Calculated properties

DyTiGe3 (P63/mmc) (temperature: melting, phases: both) was studied in ab initio molecular dynamics (r2SCAN, at a learned potential's melting point), where its AIMD crystal volume at the calculated melting temperature equals 20.15 Å³/atom.